{"compound": "SnSi3", "space_group": "C2/m", "system": "(100) surface, 9.9 Å film, hydrogen-capped", "method": "rev-vdW-DF2", "CBM depth below vacuum [eV]": 3.87}
{"compound": "lanthanum diantimonide", "space_group": "Cmce", "system": "(110)-oriented surface, 6.6 Å film", "experiment": "bulk LaSb2 (Cmce): band gap = 0 eV (a metal, no gap)", "method": "PBEsol", "calculated VBM–CBM gap [eV]": 0.00}
{"compound": "PtNiGeSi", "space_group": "Pmc21", "method": "PBE", "near-Fermi-level density of states (DOS, window half-width ≈ 0.2 eV) [states/eV per atom]": 0.255}
{"compound": "Te6O11Br2", "space_group": "Cmcm", "system": "Bi substituting for Te (3-fold site), 1 in 12", "method": "rev-vdW-DF2", "calculated largest gap near EF [eV]": 2.942, "calculated energy gap between occupied and unoccupied states [eV]": 0.000}
{"compound": "vanadium diselenide", "space_group": "P-3m1", "system": "freestanding sheet, 1 layer", "method": "vdW-DF-cx", "remark": "doubtful", "net magnetic moment μ [μB per atom]": 0.14}
{"compound": "Si2GeSn", "space_group": "Pmm2", "system": "neutral Sn-on-Si antisite (next to 2 Si and 2 Sn), under +2% of biaxial strain in the (001) plane ({001} on the underlying tetragonal axes), 32-atom cell, from the pure elements", "method": "LDA", "formation energy [eV]": 0.06}
{"compound": "A15 Zr3Sn", "system": "neutral Sn monovacancy, 32-atom cell, Zr-rich", "method": "MACE-MPA-0 (machine-learned potential)", "formation energy [eV]": 2.33}
{"compound": "monoclinic cobalt monogermanide", "space_group": "C2/m", "system": "(100)-oriented surface, 11.4 Å film", "method": "PBEsol", "near-Fermi-level density of states (DOS, window half-width ≈ 0.2 eV) [states/eV per atom]": 0.717}
{"compound": "InGaAsBi", "space_group": "R3m", "system": "(11-20)-oriented surface, 8.8 Å film", "method": "r²SCAN", "IP [eV]": 4.60}
{"compound": "GeSb2S2Te2", "space_group": "R3m", "method": "LDA", "shear modulus (VRH average) [GPa]": 28.69, "Young's modulus (Voigt–Reuss–Hill average) [GPa]": 71.81, "elastic stiffness coefficient c11 [GPa]": 95.25, "elastic stiffness coefficient c12 [GPa]": 32.11, "elastic stiffness coefficient c13 [GPa]": 32.54, "elastic stiffness coefficient c33 [GPa]": 59.35}
{"compound": "gallium telluride", "system": "neutral Ga monovacancy (site 3 of 3) in a sheet, 36-atom cell", "method": "PBEsol", "out-of-plane distance between the outermost atoms [angstrom]": 5.299, "mean outward displacement of first-shell atoms from the defect site [angstrom]": -0.247, "max. displacement of host atoms [angstrom]": 0.834}
{"compound": "MnCoGe2", "space_group": "P6/mmm", "method": "MACE-MPA-0 (machine-learned potential)", "elastic stiffness coefficient c44 [GPa]": 71.74, "Hill-averaged Poisson ratio": 0.256, "polycrystalline longitudinal sound velocity [km s⁻¹]": 5.616, "speed of sound (shear waves, polycrystal) [km s⁻¹]": 3.215, "θD from the mean sound velocity [K]": 437.3}
{"compound": "InGaAlBSb4", "space_group": "Cm", "system": "Ga-site Si, 1 in 4", "method": "PBE", "near-Fermi-level density of states (DOS, window half-width ≈ 0.4 eV) [states/eV per atom]": 0.152}
{"compound": "Hf2Ge", "system": "(101) film, about 8 Å thick, with Li for the outermost Hf", "method": "PBEsol", "work function Φ [eV]": 3.81}
{"compound": "NbW2CrP2", "space_group": "P4mm", "method": "PBE+rVV10L", "near-Fermi-level density of states (DOS, window half-width ≈ 0.2 eV) [states/eV per atom]": 0.545}
{"compound": "arsenic trisulfide", "space_group": "C2/m", "system": "neutral As monovacancy (6-fold site), 30-atom cell, As-rich", "method": "MACE-MPA-0+D3(BJ) (machine-learned potential)", "formation energy [eV]": 0.97}